Relaxed structures from a DFT study of the aqueous equilibrium [Ag(C3H4N2)(H2O)2]⁺ + C3H4N2 ⇌ [Ag(C3H4N2)2]⁺ + 2 H2O; ligand, in any protonation state: imidazole

They can include metastable forms and fragments. Learned potentials proposed many of the starting structures.

A dissolved species (1 Ag, 6 C, 8 H and 4 N atoms, charge +1, singlet), relaxed in B3LYP-D4 in a continuum of water:
19
pbc="F F F"
Ag 0.008 -0.007 0.005
C -2.99 -0.061 3.062
C -2.569 0.112 1.768
N -1.206 -0.126 1.708
C -0.812 -0.436 2.94
N -1.866 -0.405 3.779
H -3.969 0.029 3.526
H -3.145 0.387 0.889
H 0.202 -0.681 3.25
C 1.883 0.431 -3.82
C 0.799 0.47 -2.981
N 1.209 0.118 -1.707
C 2.515 -0.129 -1.774
N 2.949 0.051 -3.036
H 1.988 0.636 -4.882
H -0.234 0.725 -3.203
H 3.157 -0.434 -0.951
H -1.829 -0.604 4.777
H 3.91 -0.075 -3.351

A dissolved species with 12 outer waters (1 Ag, 6 C, 32 H, 4 N and 12 O atoms, charge +1, singlet), relaxed in B3LYP-D4 in a continuum of water:
55
pbc="F F F"
Ag -1.194 1.928 -0.012
C -4.186 1.012 2.904
C -3.787 1.512 1.688
N -2.404 1.5 1.639
C -1.983 1.003 2.801
N -3.032 0.701 3.585
H -5.172 0.856 3.333
H -4.39 1.874 0.859
H -0.946 0.847 3.09
C 0.733 2.389 -3.798
C -0.376 2.422 -2.988
N 0.031 2.24 -1.677
C 1.355 2.102 -1.703
N 1.809 2.189 -2.965
H 0.844 2.492 -4.874
H -1.42 2.565 -3.252
H 1.997 1.934 -0.842
H -2.959 0.275 4.531
H 2.811 2.077 -3.24
O -2.601 -0.638 6.012
H -1.766 -1.061 5.688
H -2.331 -0.079 6.756
O 5.979 3.235 -1.736
H 6.933 3.221 -1.912
H 5.9 2.939 -0.815
O 1.944 -1.192 -0.96
H 1.877 -0.671 -0.128
H 1.061 -1.104 -1.385
O -2.063 -1.524 0.233
H -2.689 -0.816 0.451
H -1.556 -1.196 -0.553
O -0.364 -1.8 4.951
H -0.366 -1.795 3.964
H 0.443 -1.325 5.199
O -1.693 -3.091 -3.32
H -2.214 -3.428 -2.549
H -1.062 -3.796 -3.531
O 4.112 -0.9 -2.566
H 3.329 -0.978 -1.959
H 4.84 -1.335 -2.098
O -3.068 -3.772 -1.035
H -4.032 -3.72 -1.131
H -2.817 -2.973 -0.512
O 1.637 0.083 1.51
H 0.96 -0.569 1.816
H 1.168 0.931 1.475
O -0.2 -1.864 2.194
H -0.919 -1.743 1.522
H 0.215 -2.711 1.967
O -0.615 -0.966 -2.017
H -0.953 -1.706 -2.586
H -0.783 -0.146 -2.506
O 4.482 1.659 -3.505
H 5.036 2.17 -2.875
H 4.44 0.742 -3.139

A dissolved species with 12 outer waters (1 Ag, 6 C, 34 H, 4 N and 13 O atoms, charge +1, singlet), relaxed in B3LYP-D4 in a continuum of water:
58
pbc="F F F"
Ag -2.355 -1.888 -0.325
C -3.46 -3.114 3.644
C -3.575 -3.245 2.281
N -2.905 -2.197 1.676
C -2.4 -1.451 2.657
N -2.716 -1.975 3.853
H -3.834 -3.722 4.463
H -4.086 -4.012 1.704
H -1.808 -0.549 2.532
C -1.309 -0.892 -4.372
C -2.234 -1.241 -3.419
N -1.576 -1.455 -2.222
C -0.282 -1.236 -2.452
N -0.088 -0.898 -3.739
H -1.414 -0.649 -5.426
H -3.312 -1.352 -3.511
H 0.518 -1.312 -1.72
H -2.36 -1.582 4.74
H 0.838 -0.672 -4.153
O -0.574 0.77 0.626
H -0.191 -0.104 0.876
H -0.391 1.362 1.391
O 0.785 -0.02 3.823
H 0.764 -0.605 3.035
H 0.642 0.88 3.459
O 0.671 -1.538 1.429
H 1.424 -1.708 0.803
H 0.133 -2.343 1.423
O 2.739 -1.901 -0.29
H 2.84 -1.125 -0.901
H 2.613 -2.666 -0.872
O -1.019 2.502 -3.003
H -1.063 1.863 -3.73
H -1.675 2.173 -2.338
O 1.03 1.961 -1.216
H 0.408 2.205 -1.942
H 0.458 1.466 -0.573
O 3.024 0.268 -1.913
H 2.302 0.904 -1.67
H 3.871 0.721 -1.691
O 1.844 3.694 0.759
H 1.565 3.177 -0.038
H 1.609 4.613 0.561
O -2.646 1.627 -0.964
H -1.973 1.221 -0.367
H -3.215 0.894 -1.24
O 2.555 -0.325 -4.525
H 2.681 0.473 -5.06
H 2.813 -0.064 -3.603
O 0.262 2.481 2.635
H 0.846 3.006 2.028
H -0.352 3.116 3.033
O -1.106 -0.624 5.745
H -0.435 -0.379 5.059
H -1.418 0.22 6.105
O 5.439 1.479 -1.303
H 5.688 1.323 -0.379
H 5.409 2.446 -1.384
